Cs2NaInBr4 (space group P2/m) by DFT-PBEsol → mean electron mass 0.57 m_e
BaPdBiO6 (space group P312), at the lattice parameters of BaPdSbO6 by rev-vdW-DF2 → calculated band gap 0.0 eV
Ba3PbSbSe2Br (space group Immm) by DFT (r2SCAN) → volume 37 Å³/atom
InBi (space group P4/nmm) by optB88-vdW → lowest optical phonon at the zone centre (negative if imaginary) 37.07 cm⁻¹
Rb2LiBi (space group Cmcm), biaxial ε_∥ = -2%, (001) plane by hybrid DFT (HSE06) → calculated smallest direct gap 1.035 eV, energy relative to the unstrained cell 2.558 meV/atom, mean in-plane stress, positive in tension -0.507 GPa
tellurium trioxide (space group P6_322) by DFT (LDA) (remark: doubtful: it includes the strain energy of another functional's geometry) → energy relative to the R-3c structure 63.01 meV/atom
rock-salt zirconium mononitride (space group Fm-3m), +3% (111) biaxial strain, out-of-plane dimension fixed by DFT-PBEsol → calculated band gap 0.0 eV; vs experiment: unstrained ZrN (NaCl type, Fm-3m): band gap = 0 eV (a metal, no gap)
Lu4Ir2AgAuC2 (space group I4/mmm) by MACE-MPA-0 (machine-learned potential) → shear modulus (Hill average) 46.94 GPa, Young's modulus (Hill average) 126.2 GPa, elastic constant C11 153.4 GPa, elastic constant C12 98.64 GPa, elastic constant C13 103.1 GPa, elastic constant C33 400.1 GPa